{"formula": "undercoordinated Si atom with three O neighbours near the interface in model 3 of SiO2 on Si(001)", "case": "3.6 Å into the amorphous SiO2 from interface 2, total charge 0, reaction: Si• + H2O → Si-OH + H", "xc": "HSE06 + transition-state theory with a kT/h prefactor", "remark": "one path at one site in one model; the bonds that change differ from those named; the products have a lower arrangement; not checked against measurements", "log10(k_rev/s⁻¹) with zero-point energy correction at 125 °C": 2.0, "log10(k_rev/s⁻¹) with zero-point energy correction at 400 °C": 6.7}
{"formula": "near-interface V_O for SiO2 on the polar c-plane faces of 4H-SiC", "case": "3.5 Å into the amorphous SiO2 from interface 1, the Si face, (0001), of 4H-SiC against SiO2, total charge +1, reaction: Si-H-Si → Si-Si + H on a nearby anion", "xc": "HISS + transition-state theory with a kT/h prefactor", "remark": "one path at one site in one model; the products have a lower arrangement; not checked against measurements", "log10(k_rev/s⁻¹) with zero-point energy correction at 125 °C": -7.2, "log10(k_rev/s⁻¹) with zero-point energy correction at 400 °C": 1.3}
{"formula": "unsaturated bond on a Ga atom bonded to three As atoms, close to the interface of HfO2 on GaAs(110)", "case": "1.0 Å into the GaAs from interface 2, the lower (110) face of GaAs against HfO2, total charge 0, reaction: Ga• + H2O → Ga-OH + H", "xc": "LC-ωPBE + transition-state theory with a kT/h prefactor", "remark": "one path at one site in one model; the dangling bond's spin starts on another atom; the released atom ends up bonded, not free; not checked against measurements", "log10(k_rev/s⁻¹) with zero-point energy correction at 125 °C": -2.1, "log10(k_rev/s⁻¹) with zero-point energy correction at 400 °C": 4.3}
{"formula": "single O vacancy in the near-interface region of an amorphous Al2O3/(-201)-oriented β-Ga2O3 structure", "case": "3.1 Å into the amorphous Al2O3 from interface 1, total charge +2, reaction: H in the O vacancy + H on a nearby anion → the vacancy + H2", "xc": "HSE06 + transition-state theory with a kT/h prefactor", "remark": "one path at one site in one model; not checked against measurements", "log10(k_rev/s⁻¹) with zero-point energy correction at 125 °C": 10.4, "log10(k_rev/s⁻¹) with zero-point energy correction at 400 °C": 11.7}
{"formula": "a Ga dangling bond (backed by two Sb and one O) near the interface of Al2O3 on Ga-terminated GaSb(001)", "case": "0.2 Å into the GaSb from interface 1, the upper cation-terminated (001) face of GaSb against Al2O3, total charge 0, reaction: Ga• + H2O → Ga-OH + H", "xc": "r2SCAN + transition-state theory with a kT/h prefactor", "remark": "one path at one site in one model; more than one step, with one saddle converged; the released atom ends up bonded, not free; the products have a lower arrangement; not checked against measurements", "log10(k_rev/s⁻¹) with zero-point energy correction at 125 °C": 2.4, "log10(k_rev/s⁻¹) with zero-point energy correction at 400 °C": 6.9}
{"formula": "trivalent Si center back-bonded to two Si atoms and one O atom near the Si(001)/HfSiO4 interface", "case": "0.6 Å into the Si from interface 2, the lower (001) face of Si against HfSiO4, total charge 0, reaction: Si• + H2S → Si-SH + H", "xc": "LC-ωPBE + transition-state theory with a kT/h prefactor", "remark": "one path at one site in one model; the bonds that change differ from those named; the released atom ends up bonded, not free; not checked against measurements", "log10(k_rev/s⁻¹) with zero-point energy correction at 125 °C": -1.2, "log10(k_rev/s⁻¹) with zero-point energy correction at 400 °C": 4.8}